Relaxed structures from a DFT study of Se on P's site at the In core of the 30° Shockley partial in InP (F-43m)

They can include metastable forms and reference structures, such as a clean host or a free molecule. Learned potentials proposed many of the starting structures, and made any amorphous part.

The defect in the dipole's cell (In288P287Se, charge +1), relaxed in r2SCAN:
576
Lattice="22.3452 -20.4671 0.9988 21.172 20.4671 -0.9253 0 0 16.707" pbc="T T T"
P 13.005 9.79 -0.405
In 27.542 7.229 -0.257
P 27.51 9.782 -0.256
In 15.433 10.628 -0.273
In 29.909 10.637 -0.34
P 17.894 6.387 -0.226
P 25.139 6.375 -0.194
In 20.312 7.225 -0.19
P 20.285 9.781 -0.207
In 22.698 10.627 -0.202
P 15.465 13.195 -0.244
P 22.701 13.183 -0.164
In 17.891 14.042 -0.171
In 25.107 14.034 -0.198
In 25.203 3.821 -0.136
P 17.958 16.605 -0.075
P 25.134 16.589 -0.116
In 20.389 17.469 -0.056
In 15.856 0.443 0.037
In 22.937 0.415 0.021
P 13.52 -0.48 0.142
In 27.994 -2.985 0.239
In 13.547 -3.035 0.295
P 30.523 -7.229 0.395
P 32.954 -3.748 0.364
In 11.176 -6.569 0.485
In 32.941 -6.335 0.486
P 11.226 -4.053 0.496
P 8.737 -7.287 0.621
In 6.349 -3.004 0.739
In 35.394 -3.014 0.825
P 6.4 -0.441 0.874
In 4.07 0.472 0.994
P 42.958 -0.439 1.112
P 35.693 -0.455 1.24
In 40.571 0.433 1.2
P 4.412 3.006 1.246
In 6.864 3.835 1.306
P 6.923 6.391 1.422
In 35.971 3.934 1.514
P 9.978 -0.638 1.633
In 33.516 0.691 1.609
P 35.968 6.468 1.555
In 9.361 7.205 1.619
P 11.892 2.922 1.719
P 33.55 3.166 1.691
In 31.141 7.286 1.712
P 31.129 9.83 1.736
In 11.794 10.667 1.666
In 14.302 3.826 1.846
P 14.243 6.384 1.765
P 28.752 6.402 1.83
P 16.654 9.785 1.822
In 26.31 10.626 1.842
In 28.791 3.85 1.867
P 21.523 6.376 1.906
In 16.668 7.226 1.852
In 23.933 7.223 1.895
P 23.903 9.779 1.884
In 19.075 10.628 1.879
P 19.096 13.188 1.913
P 26.305 13.182 1.876
In 21.512 14.041 1.933
P 19.181 2.975 1.956
P 26.407 2.973 1.959
In 21.593 3.821 1.974
P 21.572 16.599 2.022
In 23.984 17.467 1.998
P 24.151 -0.444 2.116
P 31.359 -0.44 2.053
In 12.245 0.411 2.145
In 19.344 0.426 2.134
In 26.54 0.421 2.086
P 16.944 -0.427 2.186
P 19.532 -17.475 2.302
In 21.945 -16.611 2.252
P 22.008 -14.055 2.337
In 24.425 -13.205 2.343
In 21.992 -6.39 2.342
P 21.924 -3.837 2.266
In 17.1 -2.98 2.301
In 24.335 -2.993 2.275
In 17.207 -13.176 2.398
P 17.201 -10.628 2.427
P 24.447 -10.645 2.374
In 19.611 -9.787 2.377
In 26.868 -9.801 2.42
P 19.581 -7.233 2.359
P 26.861 -7.239 2.389
In 14.75 -6.404 2.449
P 14.707 -3.847 2.41
P 29.246 -3.821 2.364
In 31.681 -2.98 2.428
In 29.282 -6.387 2.466
In 9.963 -3.103 2.478
P 31.726 -10.686 2.564
In 12.372 -9.819 2.568
P 12.355 -7.27 2.611
P 34.158 -7.222 2.602
In 7.533 -6.436 2.716
In 36.589 -6.399 2.831
P 7.56 -3.885 2.776
In 7.83 0.431 2.804
P 36.637 -3.828 2.924
In 39.086 -2.997 3.011
P 2.988 -0.441 3.099
P 39.278 -0.436 3.237
In 0.607 0.439 3.158
In 36.893 0.466 3.401
P 8.137 2.931 3.379
P 37.093 3.017 3.587
In 10.594 3.726 3.748
P 10.584 6.31 3.73
In 34.764 7.265 3.675
In 32.322 3.931 3.821
P 32.345 6.469 3.789
In 13.001 7.212 3.836
P 13.005 9.786 3.774
In 29.92 10.665 3.831
In 27.548 7.237 3.927
P 27.522 9.793 3.923
In 15.43 10.631 3.898
P 15.459 13.197 3.918
P 15.525 2.971 3.972
P 29.972 3.001 3.964
In 17.952 3.816 4.03
In 25.212 3.828 4.048
P 17.888 6.373 3.952
P 25.145 6.382 3.984
In 20.307 7.221 3.989
P 20.287 9.78 3.969
In 22.701 10.631 3.976
P 22.717 13.191 4.012
In 17.885 14.038 3.999
In 25.126 14.05 3.979
In 30.108 0.46 4.105
P 22.812 2.971 4.07
P 17.95 16.598 4.087
P 25.193 16.613 4.059
In 20.373 17.463 4.115
P 20.57 -0.439 4.212
P 27.736 -0.445 4.184
In 15.66 0.426 4.238
In 22.959 0.419 4.196
P 23.137 -17.472 4.336
In 25.558 -16.608 4.341
In 20.715 -2.99 4.349
In 18.334 -16.607 4.401
P 25.629 -14.053 4.435
In 20.8 -13.199 4.43
P 23.206 -7.24 4.437
P 18.313 -3.841 4.382
P 25.563 -3.843 4.381
In 27.979 -2.988 4.425
P 13.221 -0.435 4.37
P 18.388 -14.051 4.475
In 28.055 -13.21 4.502
P 20.812 -10.642 4.463
P 28.088 -10.648 4.519
In 15.996 -9.8 4.529
In 23.228 -9.796 4.458
P 15.971 -7.249 4.521
In 18.373 -6.395 4.451
In 25.625 -6.4 4.465
In 13.475 -2.985 4.477
P 13.596 -10.661 4.624
In 30.515 -9.802 4.632
P 30.525 -7.229 4.573
P 32.979 -3.755 4.57
In 11.113 -6.358 4.672
In 32.947 -6.338 4.669
P 11.057 -3.767 4.689
P 8.731 -7.252 4.796
In 6.437 -3 4.907
In 35.42 -2.926 5.016
P 6.744 -0.44 4.997
In 4.302 0.429 5.136
P 42.887 -0.444 5.272
In 40.505 0.434 5.331
P 35.592 -0.386 5.43
P 4.448 2.984 5.412
In 6.887 3.818 5.464
P 6.933 6.381 5.586
In 35.914 3.896 5.708
P 35.967 6.442 5.751
In 9.364 7.206 5.788
In 11.795 10.668 5.844
P 11.841 2.887 5.927
P 33.514 3.121 5.875
P 14.229 6.36 5.947
In 31.132 7.299 5.885
P 31.126 9.841 5.905
In 14.273 3.795 6.035
P 28.754 6.391 6.009
In 16.658 7.213 6.026
P 16.65 9.775 5.992
In 26.309 10.621 6.019
P 19.189 2.975 6.131
P 26.413 2.971 6.142
In 28.806 3.834 6.087
P 21.525 6.376 6.082
In 23.936 7.221 6.075
P 23.902 9.776 6.062
In 19.072 10.625 6.053
P 19.095 13.186 6.084
P 26.299 13.175 6.06
In 21.511 14.043 6.103
P 31.262 -0.449 6.175
In 21.599 3.821 6.15
P 21.575 16.603 6.185
In 23.986 17.478 6.154
P 16.965 -0.436 6.285
P 24.142 -0.446 6.302
In 19.359 0.425 6.276
In 26.53 0.418 6.264
In 21.928 -16.611 6.427
P 19.517 -17.48 6.471
P 21.999 -14.056 6.512
In 24.414 -13.2 6.52
P 24.44 -10.645 6.55
P 19.578 -7.237 6.544
In 21.989 -6.394 6.523
P 14.707 -3.856 6.536
P 21.921 -3.84 6.452
P 29.223 -3.842 6.542
In 17.099 -2.987 6.457
In 24.332 -2.996 6.456
In 17.199 -13.187 6.579
P 17.198 -10.635 6.613
In 19.608 -9.791 6.558
In 26.862 -9.805 6.599
P 26.851 -7.247 6.566
In 14.755 -6.409 6.607
In 29.273 -6.4 6.642
In 31.636 -2.951 6.579
In 12.104 0.403 6.566
In 33.5 0.666 6.587
P 31.728 -10.685 6.738
In 12.372 -9.821 6.704
P 12.358 -7.274 6.699
P 34.162 -7.223 6.783
In 7.527 -6.452 6.908
In 9.927 -3.102 6.918
In 36.595 -6.403 6.996
P 7.528 -3.905 6.999
P 36.661 -3.84 7.081
In 39.108 -3.009 7.187
P 3.006 -0.426 7.184
In 7.685 0.448 7.231
In 0.612 0.439 7.264
P 39.352 -0.459 7.417
In 36.959 0.375 7.51
P 8.092 2.967 7.581
P 9.933 -0.629 7.744
P 37.094 2.952 7.745
In 34.761 7.302 7.85
In 10.562 3.745 7.943
P 10.575 6.324 7.909
In 32.368 4.001 7.988
P 32.337 6.528 7.973
In 12.996 7.215 8.013
P 13.005 9.789 7.951
In 29.909 10.635 8.014
P 15.555 2.976 8.145
P 30.029 2.968 8.147
P 17.894 6.388 8.127
In 27.548 7.222 8.108
P 20.284 9.783 8.146
P 27.512 9.776 8.101
In 15.435 10.624 8.071
P 15.469 13.188 8.084
In 17.968 3.836 8.201
In 25.213 3.815 8.233
P 25.144 6.371 8.164
In 20.313 7.226 8.165
In 22.698 10.628 8.153
P 22.699 13.185 8.189
In 17.894 14.035 8.177
In 25.105 14.035 8.156
P 25.13 16.591 8.237
In 30.069 0.386 8.277
P 22.808 2.966 8.252
P 17.971 16.595 8.267
In 20.395 17.469 8.29
P 27.693 -0.458 8.374
P 20.538 -0.431 8.398
In 15.858 0.443 8.392
In 22.944 0.414 8.386
P 23.14 -17.474 8.498
In 25.564 -16.612 8.498
In 20.7 -2.983 8.527
P 13.521 -0.479 8.496
In 18.313 -16.625 8.571
P 25.632 -14.056 8.6
In 20.796 -13.208 8.608
P 20.813 -10.65 8.641
In 23.226 -9.802 8.638
P 23.206 -7.246 8.615
In 18.363 -6.385 8.63
In 25.622 -6.404 8.643
P 25.558 -3.85 8.56
P 18.293 -3.83 8.562
In 13.547 -3.035 8.649
In 27.972 -2.996 8.604
P 18.388 -14.066 8.65
In 28.061 -13.221 8.669
P 28.091 -10.655 8.693
In 15.986 -9.785 8.706
P 15.955 -7.231 8.702
P 30.528 -7.228 8.749
P 32.981 -3.734 8.72
P 13.576 -10.614 8.803
In 30.517 -9.803 8.808
In 11.175 -6.568 8.84
In 32.946 -6.322 8.839
P 11.226 -4.052 8.85
P 8.737 -7.288 8.975
In 6.347 -3.005 9.092
In 35.443 -2.977 9.17
P 6.395 -0.442 9.225
In 4.063 0.471 9.343
P 42.971 -0.439 9.443
In 33.531 0.667 9.422
In 40.583 0.431 9.496
P 35.8 -0.47 9.642
P 4.409 3.005 9.598
In 6.862 3.834 9.66
In 35.935 3.884 9.843
P 6.922 6.39 9.776
P 35.976 6.434 9.908
P 9.975 -0.638 9.987
In 9.36 7.204 9.973
In 11.791 10.669 10.02
P 11.891 2.922 10.073
P 33.536 3.14 10.063
P 14.243 6.383 10.119
In 31.132 7.3 10.085
P 31.127 9.842 10.097
In 14.301 3.826 10.2
In 28.836 3.816 10.239
P 28.759 6.379 10.189
In 16.668 7.226 10.204
P 16.653 9.785 10.173
P 23.903 9.779 10.238
In 19.074 10.629 10.233
In 26.311 10.626 10.197
P 26.304 13.183 10.23
P 19.183 2.976 10.311
P 26.431 2.971 10.323
In 21.596 3.822 10.33
P 21.524 6.377 10.26
In 23.936 7.222 10.251
P 19.094 13.189 10.269
In 21.509 14.044 10.287
P 31.369 -0.379 10.365
P 21.569 16.603 10.377
In 23.981 17.47 10.352
P 16.947 -0.425 10.542
P 24.162 -0.443 10.485
In 12.243 0.411 10.498
In 19.349 0.427 10.492
In 26.554 0.42 10.47
P 19.525 -17.48 10.641
In 21.936 -16.615 10.597
P 21.922 -3.838 10.621
In 24.333 -2.994 10.632
P 22.006 -14.058 10.687
In 17.202 -13.186 10.746
In 24.423 -13.207 10.694
P 24.446 -10.648 10.727
In 19.61 -9.79 10.73
P 19.581 -7.236 10.714
P 26.861 -7.24 10.741
In 21.991 -6.392 10.696
P 29.25 -3.818 10.714
In 17.101 -2.978 10.655
In 31.665 -2.895 10.731
P 17.202 -10.635 10.779
In 26.867 -9.801 10.772
In 14.751 -6.401 10.803
In 29.282 -6.38 10.814
P 14.708 -3.845 10.764
In 9.962 -3.103 10.832
P 31.725 -10.686 10.918
In 12.372 -9.814 10.925
P 12.356 -7.265 10.966
P 34.159 -7.218 10.958
In 7.532 -6.437 11.07
P 7.558 -3.885 11.13
In 36.605 -6.441 11.17
P 36.687 -3.877 11.239
In 7.825 0.43 11.157
In 39.125 -3.015 11.365
P 2.981 -0.438 11.451
In 0.597 0.44 11.506
P 39.435 -0.468 11.593
In 37.096 0.451 11.619
P 8.135 2.93 11.732
P 37.103 2.991 11.927
In 34.772 7.265 12.014
In 10.592 3.725 12.101
P 10.583 6.309 12.084
P 13.004 9.786 12.127
In 32.393 3.946 12.215
P 32.353 6.482 12.15
In 12.999 7.211 12.189
In 29.919 10.666 12.193
P 15.524 2.971 12.325
P 30.033 2.977 12.334
P 17.886 6.376 12.306
P 25.149 6.38 12.339
In 20.305 7.223 12.342
In 27.554 7.232 12.277
P 20.285 9.782 12.323
P 27.523 9.79 12.275
In 15.433 10.622 12.255
In 22.699 10.633 12.328
P 15.461 13.187 12.278
In 25.124 14.053 12.332
P 22.817 2.972 12.425
In 17.95 3.818 12.382
In 25.221 3.824 12.401
P 22.714 13.194 12.365
In 17.886 14.031 12.361
P 25.19 16.615 12.414
In 30.193 0.41 12.537
P 17.954 16.593 12.46
In 20.377 17.462 12.477
P 20.578 -0.437 12.571
P 27.789 -0.44 12.56
In 15.659 0.426 12.591
In 22.97 0.421 12.562
P 23.132 -17.47 12.683
In 18.333 -16.612 12.745
In 25.555 -16.609 12.692
P 18.316 -3.839 12.737
P 25.569 -3.84 12.734
In 20.717 -2.988 12.705
P 13.22 -0.434 12.724
P 18.393 -14.055 12.823
P 25.629 -14.053 12.787
In 20.803 -13.201 12.782
P 20.815 -10.643 12.816
In 23.23 -9.795 12.811
P 23.21 -7.238 12.791
In 18.376 -6.393 12.805
In 25.629 -6.396 12.818
In 13.475 -2.985 12.83
In 27.987 -2.986 12.777
In 28.054 -13.208 12.855
P 28.089 -10.645 12.872
In 16 -9.798 12.879
P 15.973 -7.247 12.874
P 30.525 -7.223 12.923
P 32.955 -3.725 12.905
In 33.523 0.608 12.935
P 13.602 -10.66 12.975
In 30.516 -9.798 12.984
In 11.112 -6.356 13.026
In 32.939 -6.319 13.015
P 11.057 -3.765 13.043
P 8.73 -7.25 13.153
In 35.439 -3.144 13.33
In 6.435 -2.999 13.261
P 6.737 -0.439 13.351
In 4.294 0.43 13.491
P 42.913 -0.446 13.645
In 40.545 0.45 13.72
Se 35.936 -0.511 13.834
P 4.445 2.984 13.765
In 6.884 3.818 13.817
P 6.932 6.381 13.939
In 35.887 3.896 14.021
P 35.978 6.441 14.091
In 9.363 7.206 14.141
P 33.566 2.972 14.233
In 31.143 7.292 14.248
In 11.792 10.669 14.194
P 11.841 2.887 14.28
P 14.229 6.36 14.3
P 31.129 9.835 14.265
In 14.272 3.795 14.388
In 28.815 3.834 14.402
P 21.523 6.377 14.434
P 28.759 6.393 14.362
In 16.657 7.214 14.382
In 23.933 7.223 14.423
P 16.649 9.776 14.353
P 23.9 9.778 14.413
In 19.071 10.624 14.41
In 26.308 10.622 14.369
P 19.094 13.186 14.446
P 26.298 13.176 14.411
P 19.186 2.976 14.482
P 26.422 2.969 14.496
In 21.596 3.823 14.499
In 21.511 14.042 14.46
P 21.575 16.602 14.548
In 23.987 17.479 14.512
P 16.962 -0.436 14.637
P 31.564 -0.328 14.625
In 19.355 0.426 14.626
In 26.57 0.416 14.632
P 24.172 -0.44 14.663
P 19.526 -17.465 14.825
In 21.94 -16.606 14.781
P 21.928 -3.835 14.806
In 17.099 -2.987 14.811
In 24.341 -2.992 14.81
P 22.005 -14.05 14.866
In 17.208 -13.186 14.924
In 24.42 -13.194 14.873
P 24.447 -10.638 14.903
In 19.612 -9.788 14.91
P 19.582 -7.233 14.897
P 26.864 -7.235 14.918
In 21.994 -6.39 14.876
P 14.707 -3.856 14.889
P 29.255 -3.817 14.887
In 31.65 -2.851 14.93
In 12.103 0.403 14.919
P 17.203 -10.633 14.964
In 26.869 -9.795 14.952
In 14.756 -6.41 14.959
In 29.286 -6.378 14.992
P 31.726 -10.685 15.091
In 12.373 -9.822 15.052
P 12.358 -7.275 15.051
P 34.157 -7.219 15.13
In 7.526 -6.449 15.263
In 9.927 -3.101 15.272
In 36.598 -6.433 15.367
P 7.528 -3.903 15.352
P 36.657 -3.862 15.461
In 39.099 -3.005 15.549
P 3.009 -0.426 15.548
In 0.616 0.441 15.642
In 7.685 0.448 15.583
P 39.373 -0.451 15.809
P 8.092 2.967 15.933
In 37.062 0.532 16.034
P 9.934 -0.628 16.097
P 37.116 3.061 16.098
In 34.758 7.295 16.182
In 10.562 3.745 16.297
In 32.367 3.922 16.254
P 10.575 6.324 16.262
P 32.353 6.468 16.321
In 12.996 7.216 16.366
P 15.553 2.976 16.498
P 30.01 2.998 16.504
In 30.161 0.439 16.587
P 22.802 2.967 16.599
In 17.967 3.835 16.554
P 20.533 -0.432 16.746
P 27.778 -0.439 16.738
P 23.142 -17.471 16.857
In 18.362 -16.59 16.933
In 25.566 -16.61 16.854
P 18.293 -3.83 16.914
P 25.576 -3.837 16.913
In 20.7 -2.983 16.879
P 25.633 -14.054 16.954
P 18.401 -14.039 17.006
In 20.811 -13.192 16.963
In 28.062 -13.22 17.023
P 28.09 -10.654 17.047
P 20.821 -10.638 16.994
In 23.235 -9.792 16.991
P 23.215 -7.236 16.969
In 18.362 -6.386 16.982
In 25.633 -6.393 16.995
In 15.985 -9.788 17.056
P 15.954 -7.234 17.054
P 13.574 -10.62 17.152
In 30.515 -9.805 17.162
